DFT results

Within ωB97M-V//r2SCAN+rVV10, the reaction Ga(CH3COO)3* + 3 H* (on O) → Ga vacancy holding 3 H + Ga(CH3COO)3(g) at a top Ga atom (originally bonded to 3 O) on clean β-Ga2O3(010) surface (1.37 nm² surface cell) (remark: not checked against measurements; a state may be metastable; the surface is metastable, as it has a lower form) is found to have an E_des of the etch product of 5.21 eV.
Within RPBE//rev-vdW-DF2, H2O(ads) → OH(ads) + H(ads) on the Ru(0001) surface is found to have a barrier height from the adsorbed reactant to the transition state of 0.89 eV and an E_a,app (from the gas-phase reactant) of 0.72 eV.
the gas-phase reaction GaMe2(Me-amd) → GaMe(Me-amd) + Me (Me-amd: N,N'-dimethylacetamidinato) was studied in a collision-limit estimate on ωB97M(2)//PBE0-D3(BJ) (remark: not checked against measurements), where its log₁₀ of the upper-bound high-pressure-limit rate coefficient in s⁻¹ at 200 °C equals -17.7, its log₁₀ of the upper-bound high-pressure-limit rate coefficient in s⁻¹ at 300 °C equals -11.4 and its log₁₀ of the upper-bound high-pressure-limit rate coefficient in s⁻¹ at 400 °C equals -6.9.
the gas-phase dissociation Mo(NtBu)2Br⁺ → Mo(NtBu)2 + Br⁺ was studied in ωB97M-V//ωB97X-D3(BJ) (remark: not checked against measurements; a ground state's spin is unsure), where its 0 K dissociation energy equals 8.45 eV.
Within a collision-limit estimate on ωB97M-V//PBE0-D3(BJ), the gas-phase reaction AuMe(vtms) → AuMe + SiMe3(vinyl) (vtms: vinyltrimethylsilane) (remark: not checked against measurements) is found to have a log₁₀ of the upper-bound high-pressure-limit rate coefficient in s⁻¹ at 200 °C of 3.6, a log₁₀ of the upper-bound high-pressure-limit rate coefficient in s⁻¹ at 300 °C of 6.1 and a log₁₀ of the upper-bound high-pressure-limit rate coefficient in s⁻¹ at 400 °C of 7.9.
Within r2SCAN+rVV10, the reaction OH* + aniline → NHPh* + H2O on a-InGaZnO4 with a surface OH coverage of 6.9 per nm² (1.16 nm² supercell) (remark: this method missed its lab check on barriers; one patch of a glass that a learned potential made; the slab has a lower form) is found to have a reaction barrier from the adsorbed state of 0.73 eV and an E_TS − E(separated reactants) of -0.55 eV.
Within RPBE//rev-vdW-DF2, the reaction Mo(Cp)* + O* → Mo(cyclo[CCHCHCHCH])* + OH* on Mo(111) is found to have an E_act vs. separately adsorbed reactants of 1.33 eV.
Within transition-state theory on rev-vdW-DF2//r2SCAN+rVV10, the reaction N-H* + MoO2Cl2 → N-MoO2Cl* + HCl on (3 NH2 + 1 NH3) per 4 top Al atoms on AlN(0001) (A = 1.00 nm², P = 10 Pa) (remark: not checked against measurements; other bonds change too; the adsorbed by-product has given its proton to another atom; the polar slab has an unscreened field) is found to have a k_B T² d ln k_des/dT for the gaseous product at 250 °C of 0.71 eV and a log10 of the rate coefficient for desorption of the gaseous product in s⁻¹ at 250 °C of 9.8.
Within r2SCAN+rVV10, the etch step *GaCl + HCl(g) → *GaCl-Cl + H (on 1 N) (HCl splitting its H-Cl bond) on GaN(0001), with three Cl for every four top Ga atoms (starting geometry around one N atom: N-Ga bonds of 1.93, 1.94, 1.95 and 1.98 Å, in a cell of 1.05 nm²) (remark: the polar slab has an unscreened field; the saddle covers only a later part of the step) is found to have a net Bader charge on the reacting N atom at the saddle point of -1.59 e, a net Bader charge on the reacting Ga atom at the saddle point of 1.67 e, a net Bader charge on the reacting Cl atom at the saddle point of -0.49 e and a net Bader charge on the reacting H atom at the saddle point of 0.38 e.
Within harmonic transition-state theory on optB88-vdW//rev-vdW-DF2, the reaction RhH(PF3)2* + H* → Rh(PF3)2* + H2* on Rh(111) (remark: the same calculation in rev-vdW-DF2 missed its lab check on barriers; the barrier may be far too high, as the path may not begin at the reactant's lowest pose; no saddle was found on the path) is found to have a log10(k_rev/s⁻¹) at 300 °C, per site at unit coverages of 13.1.
Within rev-vdW-DF2, an ordered monolayer of the carboxylic acid C19H38O2 (R-COOH → RCOO* + ½ H2, R = octadecyl) on adsorbate-free Ta(110) surface (4.35 molecules/nm², 1 per cell) (remark: this kind of calculation missed its lab check; a carboxylate has bent over, and binds through its carbon too) is found to have a ML thickness (top atom of uncoated substrate to top atom of film, leaving out H) of 20.3 Å.
Within PBEsol ΔSCF on HSE06 geometries, the mean line of the regular As atoms inside the AlAs in a stack of AlAs grown pseudomorphically on GaAs(001) (remark: one small model of the interface; includes this model's interface dipole) is found to have an As 3d core-level shift with respect to the mean binding energy in the GaAs interior of -0.09 eV.